Computed values

hexagonal zirconium(II) oxide, lanthanum-on-zirconium substitution (La_Zr) (6-fold site), on 1 of 18 sublattice sites by HSE → density of states within about 0.4 eV of the Fermi level 0.129 states/eV per atom
1T-NbTe2 in P-3m1, sheet, 2 layers by HSE06+D3(BJ) → density of states within about 0.2 eV of the Fermi level 0.489 states/eV per atom
Pd8AuZn2 in C2/m, (001) surface plane, film thickness 11.8 Å by r²SCAN → surface energy 1.72 J/m2
indium orthotantalate in C2/m, tungsten-on-tantalum substitution (W_Ta), on 1 of 6 sublattice sites by HSE → theoretical widest gap near the Fermi level 3.074 eV, theoretical gap between filled and empty levels 1.930 eV, net spin moment of the cell 1 μB
SrTeH2F4 in P-1 by GGA-PBEsol → density 2.799 g/cm³, mean distance to the nearest neighbour 2.088 Å, lattice constant a 6.251 Å, lattice constant b 6.254 Å, lattice constant c 6.257 Å, mean distance from H to its nearest neighbour 2.005 Å
Cr3C2 in R-3c by r²SCAN → formation energy 0.08 eV/atom; vs expt.: Cr3C2 (orthorhombic, Pnma): formation enthalpy = -87.8 kJ/mol (298 K)
Pd3V2S8 in P-3m1, sheet, 1 layer by r2SCAN+D3(BJ) → ionization energy 7.15 eV
TiRh4Al5 in P4/mmm by r²SCAN → density of states within about 0.4 eV of the Fermi level 0.348 states/eV per atom
Pt2Cu3Al2 in R3m, (11-20) surface plane, film thickness 4.1 Å by GGA-PBEsol → density of states within about 0.2 eV of the Fermi level 0.698 states/eV per atom
ScTi3As2 in I4mm, neutral scandium vacancy (V_Sc), supercell of 30 atoms by GGA-PBEsol → density of states within about 0.4 eV of the Fermi level 0.911 states/eV per atom
silver orthosilicate in P42/n, (001) surface plane, film thickness 4.6 Å by HSE → theoretical smallest direct gap 1.670 eV
Na6CdGe2 in C2/m, (010) surface plane, film thickness 7.8 Å by HSE12s (remark: doubtful: it includes the strain energy of another functional's geometry) → surface energy 0.45 J/m2